Simulation summary

* AlCScTe (space group R3m), (112̄0) surface, 3.8 Å slab: PBE (remark: doubtful: it includes the strain energy of another functional's geometry) γ_surf 0.16 J/m^2
* CrPTi (space group P6̄2m), (101̄0) surface, 5.5 Å slab: LDA (remark: doubtful: it includes the strain energy of another functional's geometry) γ_surf 3.01 J/m^2
* IIn (space group Cmcm), (001) surface, 9.4 Å slab: PBE γ_surf 0.11 J/m^2
* rocksalt BrNa, (110) surface, 12.5 Å slab: PET-MAD-S 1.6+D3(BJ) (machine-learned potential) γ_surf 0.43 J/m^2 [measured: BrNa (Fm-3m): surface energy 0.178 J/m² ((001) face, extrapolated to 0 K, cleavage or contact angle)]